DFT results

Formula  Symmetry  Theory  Remark  Formation energy [eV per atom]
beryllium strontium fluoride (BeSrF4)  Pmmn  LAK  doubtful: it includes the strain energy of another functional's geometry  -3.9